DFT results

Q: What does HSE06 give for the carbon–nitrogen complex (C_i–N_Si) in diamond cubic Si (total magnetic moment 0 μB for q = +1 and 1 μB for q = 0) (remark: such values missed their lab check)?
A: The relaxation energy (charge +1, from the geometry of charge 0) is 0.25 eV, the Huang Rhys factor (charge +1, from the geometry of charge 0) is 9.6, the effective phonon energy (charge +1, along the +1/0 configuration coordinate) is 26 meV, the relaxation energy (charge 0, from the geometry of charge +1) is 0.16 eV, the Huang Rhys factor (charge 0, from the geometry of charge +1) is 5.6 and the effective phonon energy (charge 0, along the +1/0 configuration coordinate) is 29 meV.

Q: What does HISS give for a substitutional zirconium impurity (Zr_C) in diamond (C) (total magnetic moment 1 μB for q = +1 and 0 μB for q = 0) (remark: such values missed their lab check)?
A: The relaxation energy (charge +1, from the geometry of charge 0) is 0.30 eV, the Huang Rhys factor (charge +1, from the geometry of charge 0) is 4.9, the effective phonon energy (charge +1, along the +1/0 configuration coordinate) is 60 meV, the relaxation energy (charge 0, from the geometry of charge +1) is 0.30 eV, the Huang Rhys factor (charge 0, from the geometry of charge +1) is 4.7 and the effective phonon energy (charge 0, along the +1/0 configuration coordinate) is 64 meV.

Task: estimate the HSE06 result for the nitrogen–nitrogen complex (N_O–N_O) in monoclinic HfO2 (O sites with 4 Hf ligands, mean bond length 2.20 Å, and 4 Hf ligands, mean bond length 2.20 Å, net spin moment 0 μB when the charge is 0 and 1 μB when it is -1, metastable geometry at charge 0) (remark: one charge is never the lowest (negative U); a lower electronic state was found; such values missed their lab check).
Answer: relaxation energy (charge 0, from the geometry of charge -1) 2.32 eV, Huang Rhys factor (charge 0, from the geometry of charge -1) 50, effective phonon energy (charge 0, along the 0/-1 configuration coordinate) 44 meV, relaxation energy (charge -1, from the geometry of charge 0) 3.12 eV, Huang Rhys factor (charge -1, from the geometry of charge 0) 90 and effective phonon energy (charge -1, along the 0/-1 configuration coordinate) 33 meV

Task: estimate the r2SCAN result for P on C's site next to interstitial H in 4H-SiC (P63mc) (on the hexagonal site of C, net spin 0 μB at charge +2 and 1 μB at charge +1, in a metastable form at charge +2) (remark: one charge is never the lowest (negative U); the pair isn't bound at some charges; such values missed their lab check).
Answer: relaxation energy (charge +2, from the geometry of charge +1) 1.53 eV